Computed values

Task: estimate the EAM (force field) result for Fe$_3$CoPt$_4$ (P4/mmm, No. 123) (remark: without LO-TO splitting).
Answer: highest optical phonon frequency at Γ 239 cm-1

As measured, In2Te3 (F-43m) has a formation enthalpy of -191.7 kJ/mol.
Task: estimate the DFT-PBEsol result for In$_2$Te$_3$ (I4$_1$md, No. 109).
Answer: E$_f$ -0.23 eV/atom

Q: What does DFT-PBEsol give for Sn$_2$TeSe (P$\bar{6}$m2, No. 187)?
A: The calculated band-gap energy is 0.00 eV.

Q: What does DFT-HSE06 give for V$_4$CoNi$_3$Si$_4$ (Pmm2, No. 25)?
A: The E$_f$ is -0.18 eV/atom.

Q: What does DFT-r2SCAN give for PtCd$_3$ (I4/mmm, No. 139)?
A: The ρ$_{calc}$ is 11.96 g/cc, the mean NN distance is 2.925 Å, the lattice parameter along the a axis is 4.136 Å, the c is 8.638 Å and the average nearest-neighbor distance at the 12-coordinate Cd site is 2.968 Å.

Q: What does rev-vdW-DF2 give for Ti$_3$Ru$_3$IrPt$_2$Sn$_3$ (Imm2, No. 44) (remark: doubtful: the average over energy may be far from the value at the Fermi level itself, and can even change the other way)?
A: The electronic DOS in a window of about ±0.4 eV centered on the Fermi energy is 0.388 states/eV per atom.

Task: estimate the DFT-PBEsol result for Mg$_4$PtPdGe$_2$ (P$\bar{6}$m2, No. 187).
Answer: electronic DOS in a window of about ±0.2 eV centered on the Fermi energy 0.238 states/eV per atom

Task: estimate the rev-vdW-DF2 result for GaBr2 (C2/m).
Answer: electron band mass 0.37 m0

Q: What does MACE-MPA-0 (machine-learned potential) give for Co$_2$Ni$_3$Si$_{10}$ (Immm, No. 71)?
A: The E$_f$ is -0.43 eV/atom.

Task: estimate the DFT-r2SCAN result for GeSiO$_4$ (I4$_1$md, No. 109) (-1.5% equibiaxial strain in (001)).
Answer: lattice parameter along the a axis 5.990 Å, c 5.593 Å, ρ$_{calc}$ 5.452 g/cc, mean NN distance 1.782 Å, distance from silicon to the closest atom in its first coordination shell 1.761 Å and distance from silicon to the furthest atom in its first coordination sphere 1.820 Å

Q: What does DFT-PBEsol give for Pt$_2$Fe$_5$Pd$_3$ (P2/m, No. 10) (lattice parameters set to Mn$_2$Fe$_5$Pd$_3$ values)?
A: The net magnetic moment μ is 1.54 μB per atom.

Q: What does DFT-HSE06 give for CuAsSe$_4$ (C2/c, No. 15) (remark: doubtful: it includes the strain energy of another functional's geometry)?
A: The E$_f$ is 0.07 eV/atom.